{"formula": "ZrTiPt", "sg": "Imma, No. 74", "xc": "vdW-DF2", "average DOS within approximately ±0.2 eV of the Fermi level [states/eV per atom]": 1.081}